Computed values

Task: estimate the HSE06 hybrid DFT result for ordered In$_{0.5}$Ga$_{0.5}$Te (R3m).
Answer: theoretical direct gap E$_{g}$^dir 0.72 eV

Q: What does HSE06 hybrid DFT give for TeBr$_{2}$Cl$_{2}$ (C2/c)?
A: The theoretical direct gap E$_{g}$^dir is 3.45 eV.

Q: What does r²SCAN+rVV10 give for HfMgTl$_{2}$Se$_{4}$ (C2/c)?
A: The theoretical direct gap E$_{g}$^dir is 0.94 eV.

Task: estimate the HSE06 hybrid DFT result for PbBrCl$_{3}$ (P$\bar{1}$).
Answer: theoretical direct gap E$_{g}$^dir 3.24 eV

Q: What does HSE06 hybrid DFT give for Fr$_{3}$BP$_{2}$ (P2$_{1}$/c)?
A: The theoretical direct gap E$_{g}$^dir is 1.94 eV and the theoretical SOC-corrected band gap is 1.90 eV.

Task: estimate the HSE06 hybrid DFT result for LaBiO2Se (I4mm).
Answer: theoretical direct gap E$_{g}$^dir 2.30 eV

Task: estimate the PBE0 result for NaTiO(PO4) (Cc).
Answer: theoretical direct gap E$_{g}$^dir 5.86 eV and volumetric mass density 3.32 g/cm^3

Task: estimate the HSE06 hybrid DFT result for HfAl$_{2}$O$_{5}$ (P2/m).
Answer: theoretical direct gap E$_{g}$^dir 4.96 eV